- tetragonal TiTaCo2(110) slab [P4/mmm, No. 123], 6.0 Å film: DFT (PBEsol) E_vac − E_F 4.38 eV
- hexagonal YZrB4(11-20) slab [P6/mmm, No. 191], 6.4 Å film: HSEsol E_vac − E_F 3.54 eV
- 1T-Ta2CS2 [P-3m1], sheet, 1 layer: r²SCAN+D3(BJ) E_vac − E_F 5.50 eV
- monoclinic ScBN2(001) slab [C2/m, No. 12], 14.6 Å film: rev-vdW-DF2 E_vac − E_F 4.56 eV
- orthorhombic Ca2IrPdZn(100) slab [Imm2, No. 44], 8.3 Å film: r²SCAN-L E_vac − E_F 3.16 eV
- monoclinic TiAu9(010) slab [C2/m, No. 12], 8.0 Å film: HSEsol E_vac − E_F 4.97 eV
- orthorhombic Sr3PdP4(100) slab [Immm, No. 71], 11.5 Å film: HSE06 hybrid DFT E_vac − E_F 3.50 eV
- TiNi4P2 [P42/mnm], (001) surface, 7.0 Å film: SOGGA E_vac − E_F 4.74 eV
- LaPtRhGe2, slab cut parallel to the (100) plane, about 8 Å thick (on the ordered crystal's own axes), with Ir for the outermost Pt: DFT (PBEsol) E_vac − E_F 4.00 eV
- ordered Ge0.4Si0.6C, free-standing 2D crystal: DFT-LDA (remark: doubtful) E_vac − E_F 4.69 eV
- hexagonal Be2Ru(10-10) slab [P6_3/mmc, No. 194], 3.7 Å film: DFT-LDA E_vac − E_F 4.84 eV
- tetragonal TaIr2Ga(100) slab [I4/mmm, No. 139], 6.0 Å film: DFT-LDA E_vac − E_F 5.04 eV